With r2SCAN+rVV10, we obtain for the band of the twist of SiH2 bonded to two Ge (one mode per cell) at the reacting site before the step SiH2* → SiH* + H* (bridging neighbouring atoms of two dimers in one row (Ge and Ge)) on 2×1 Si(001) surface (clean except at the reaction site) (2.4 nm² surface cell) (remark: not checked against measurements) an infrared intensity (per cell, field normal to the surface) of 0.0 km/mol.

With RPBE on rescaled r2SCAN geometries, we obtain for the Cl-O pair (Cl off-centre on a vacant Ir site and O off-centre on a vacant Ir site) in Ir in Fm-3m (108-site supercell) (remark: not checked against measurements; may include binding to the vacancies beside the guests; the two sharing one site, which wasn't tried, may be lower; the interaction reaches far, so further shells and periodic images may matter; only an order of magnitude, with no vibrational entropy) a log10 of the equilibrium pairing constant (the pairs' concentration over the product of the lone atoms', all per host atom, in dilute solution at 100 °C) of 22.8 and a log10 of the equilibrium pairing constant (the pairs' concentration over the product of the lone atoms', all per host atom, in dilute solution at 400 °C) of 12.4.

With HSE06 ΔSCF on r2SCAN geometries, we obtain for Al on Si's site next to Ti on Hf's site in HfSiO4 in I41/amd (charge -1, atom: O with 1 Al at 1.75 Å, 1 Ti at 1.89 Å and 1 Hf at 2.27 Å, 1.7 Å from the defect) (remark: such values missed their lab check) a core-level O 1s binding-energy shift (relative to the perfect crystal) of -1.10 eV.

Calculations on interstitial Si near the interface of SiO2 on Si(001) (model 3) (0.2 Å into the amorphous SiO2 from interface 1, bonded to 2 O + 2 Si at charge +2, bonded to 1 O + 2 Si at charge 0) with TASK (remark: one site in one model; the defect moves or rebonds away from this site; its depth differs with its charge; the same calculation in HSE06 missed its lab check) yield an effective correlation energy U (charge +1) of 1.16 eV.

Calculations on the reaction Si3H8* → SiH3SiHSiH3* + H* on Ni/Si-terminated NiSi(111) precovered with 1.3 iPr-amd per nm² (1.54 nm² cell, iPr-amd: N,N'-diisopropylacetamidinate) with RPBE//rev-vdW-DF2 (remark: an adsorbed state may be short-lived; only a state on top of the layer, and a chemisorbed one may have been missed; it may split as it lands; a lower path, on which other bonds change too, may exist; the reactant is unbound in this method, so this means little) yield an activation barrier from the adsorbed reactant of 1.13 eV.

With hybrid DFT (HSE06), we obtain for an Al–Ta defect pair (Al_Hf–Ta_Hf) in ordered Hf0.5Zr0.5O2 in Pc, No. 7 (polar orthorhombic phase, Hf and Zr in alternate (001) planes, charge +1, spin 1/2, about C1 symmetry, nucleus: Hf with 7 O at 2.05 to 2.27 Å, 3.72 Å from the atom with the most spin) (remark: the isotropic part lacks core polarization) a principal ¹⁷⁷Hf hyperfine value (smallest in size) of -4.79 MHz, a principal ¹⁷⁷Hf hyperfine value (middle in size) of -5.29 MHz and a principal ¹⁷⁷Hf hyperfine value (largest in size) of -5.36 MHz.

With r2SCAN with HSE06 band edges, we obtain for interstitial Ni in B-Nb2O5 in C2/c (with the pure elements as reservoirs) (remark: a lower state may be missing; not checked against measurements) a formation energy with Fermi level in mid gap of -1.77 eV and a most stable charge with Fermi level in mid gap of 2 e.

With HISS, we obtain for an O vacancy in amorphous In-Ga oxide (In:Ga = 3:1) (Fermi level at the conduction band minimum, against ½O2) (remark: a learned potential made the glass; not checked against measurements) a standard deviation over samples of the lowest formation energy plus long-range migration barrier (charge +2) of 0.27 eV.

With r2SCAN+rVV10, we obtain for O-deficient orthorhombic Pca2_1 HfO2 with uncompensated vacancies on 3.12% of the O sites (clamping: polar-phase (001) plane at +2% biaxial strain, orientation: lowest in energy for this phase, cell: Hf32O62) an effective coordination number of Hf of 6.4, a mean bond length of Hf of 2.138 Å, an effective coordination number of O of 3.4 and a mean bond length of O of 2.138 Å.

Calculations on Ta_i in amorphous W64B20N16 (atom relaxed after insertion at the largest voids, unweighted mean over sites) with DFT (r2SCAN) (remark: a learned potential made the glass) yield a Bader charge of Ta (at rest) of 1.30 e, a Bader volume of Ta (at rest) of 12.4 Å³, a magnetic moment of Ta (at rest) of 0 μB and a distance from Ta to its nearest atom (at rest) of 2.10 Å.

With ωB97M-V//ωB97X-D3(BJ), we obtain for the oxidative addition reaction RhCl(PF3) + H2S → RhH(SH)Cl(PF3) in the gas phase (remark: this method missed its lab check on activation energies; part of the path wasn't followed, so the barrier may be higher) a transition-state enthalpy at 298 K (relative to the separated reactants, singlet path) of -76.2 kJ/mol.

With ωB97X-D3(BJ), we obtain for the oxidative addition reaction RuH2(PF3)3 + NH3 → RuH3(NH2)(PF3)3 in the gas phase a Hirshfeld charge on the Ru in the first reactant of 0.06 e, a N-H distance (reacting bond in the second reactant) of 1.01 Å, a N-H Mayer bond order (reacting bond in the second reactant) of 1.00 and a Hirshfeld charge on the N in the second reactant of -0.33 e.

With DFT (PBEsol), we obtain for Co in P6_3/mmc, No. 194 (under (10-10)[-12-10] shear, all other stress components relaxed) a strain normal to the plane (at 1.4% shear strain) of 0.1 %, a strain normal to the plane (at 3.5% shear strain) of 0.2 %, a strain normal to the plane (at 7% shear strain) of 0.9 %, a strain normal to the plane (at 10.5% shear strain) of 1.8 %, a strain normal to the plane (at 12.2% shear strain) of 2.5 % and a strain normal to the plane (at 14% shear strain) of 3.3 %.

With HSE06 ΔSCF on r2SCAN+rVV10 geometries, we obtain for a C atom (bonded to 3 H and Al; one of 2 alike) of intact adsorbed AlMe2(OiPr) on bare (110) face of GaAs (θ = 0.74 nm⁻²) (remark: its lab check passed, but had no case like this) a core-level C 1s binding energy (from the vacuum level of the adsorbate-free surface, calibrated to one measured line) of 288.23 eV.

With DFT (PBEsol), we obtain for W45Si30N25 (amorphous) (formed by rapid cooling of the melt) (remark: its elements have begun to separate, so it may depend on the cell's size; a learned potential made the glass) a shortest distance from N to the nearest N of 2.35 Å, a shortest distance from N to the nearest Si of 1.68 Å, a shortest distance from N to the nearest W of 1.84 Å, a shortest distance from Si to the nearest Si of 2.28 Å, a shortest distance from Si to the nearest W of 2.35 Å and a shortest distance from W to the nearest W of 2.50 Å.

Calculations on a C atom (in CH3; bonded to 3 H, and to Si of the surface) of reacted GaMe3 (split into C2H6ClGa (with Cl from the slab, with no bond to the surface) and CH3 (on Si)) on α-cristobalite SiO2(101) with 4.9 Cl per nm² (coverage 0.61 per nm²) with r2SCAN ΔSCF on r2SCAN+rVV10 geometries (remark: its lab check passed, but had no case like this; other products may be lower) yield a core-level C 1s binding energy (from the vacuum level of the adsorbate-free surface, calibrated to one measured line) of 289.63 eV.

With RPBE, we obtain for BeTe in F-43m, No. 216 (tensile loading in the [111] direction, uniaxial stress state) a true tensile stress (at 13.8% tensile strain) of 8.42 GPa and a true tensile stress (at 15% tensile strain) of 8.11 GPa.

With RPBE, we obtain for N solutes at the symmetric Σ11 (332)[1-10] tilt boundary in fcc Cu (with 0.83 solute atoms per square nanometre) (remark: the same calculation in r2SCAN missed its lab check) a segregation energy from its most stable site in bulk Cu (negative if bound) (most stable site) of -0.50 eV.

With ωB97M-V/SMD//B3LYP-D4, we obtain for the second intermediate in the aqueous cleavage of the Si-Si bond of Si(OH)3-SiH2F (a cluster model of silicon) by HF (3 further explicit waters, etchant at 1 mol/L, associative path; at this point: with the bond broken and a new group on the center) an intrinsic atomic orbital charge on the central Si of 2.00 e, an intrinsic atomic orbital charge on the leaving Si of 0.28 e and a Si-F Wiberg bond order (new bond) of 0.62.

Calculations on an O–Ti defect pair (O_C–Ti_Si) in 4H-SiC in P6_3mc, No. 186 (4H polytype, charge +1, spin 1/2, on the hexagonal site of C and the quasi-cubic site of Si, about Cs symmetry, nucleus: Si with 4 C at 1.83 to 1.91 Å, 3.11 Å from the atom with the most spin, mean of 2 alike) with PBEsol on HSE06 geometries (remark: the isotropic part lacks core polarization) yield an isotropic ²⁹Si hyperfine coupling a of -34.2 MHz and an axial ²⁹Si hyperfine coupling b (A∥ = a + 2b) of -1.25 MHz.

Calculations on substitutional Hf on the Mg site in B1 MgO (q = +1, S = 1/2, n_def = 1 × 10²⁰ cm⁻³, no scattering by free electrons or holes) with r2SCAN + T-matrix and Boltzmann transport (remark: this method missed its lab check on dopants that give free carriers; the defect's scattering is probably a little low; leaves out scattering by the defect's spin or reorientation) yield a mean phonon-defect scattering rate (2 THz) of 6.8 ns⁻¹, a mean phonon-defect scattering rate (3 THz) of 78 ns⁻¹, a mean phonon-defect scattering rate (4 THz) of 450 ns⁻¹, a mean phonon-defect scattering rate (6 THz) of 160 ns⁻¹, a mean phonon-defect scattering rate (8 THz) of 94 ns⁻¹ and a mean phonon-defect scattering rate (12 THz) of 160 ns⁻¹.

With DFT (r2SCAN), we obtain for an O atom (bonded to 2 In and 2 Zn; 3.70 Å from the defect) at interstitial H (charge +1; as a hydroxyl; nearest metals Zn at 2.4 Å, Zn at 2.5 Å, Zn at 2.5 Å, Zn at 2.7 Å and In at 3.2 Å) in a-In–Ga–Zn–O with cation ratio In:Ga:Zn = 1:1:4 (remark: not checked against measurements; a learned potential made the glass; without the cell's charged background, about 0.2 eV higher per unit of positive charge; with the core hole its sign may differ) an initial-state O 1s binding-energy shift (relative to its element's mean in the defect-free film) of 0.52 eV and an initial-state O 1s binding-energy shift (relative to the same atom without the defect) of 0.01 eV.

Calculations on a Be–F defect pair (Be_Ga–F_N) in wurtzite GaN in P6_3mc, No. 186 (charge +1, Cs symmetry, local vibrational mode: the 3rd highest of 5, in a phonon gap) with RPBE at r2SCAN's lattice (remark: its lab check passed, but had no case like this) yield a harmonic wavenumber of 456 cm-1.

With DFT (r2SCAN), we obtain for an N dangling bond (backed by three Ga) with Se in place of the N near the interface of Si3N4 on the polar faces of GaN (1.1 Å into the GaN from interface 2, the N face, (000-1), of GaN against Si3N4) (remark: one site in one model; the defect moves or rebonds away from this site; its depth differs with its charge; the same calculation in HSE06 missed its lab check) a transition level above valence band of GaN (+2/0) of 0.81 eV.